Computed values

RhHoO$_3$(110) surface in Pnma
functional: DFT-r2SCAN
surface formation energy: 2.09 J m-2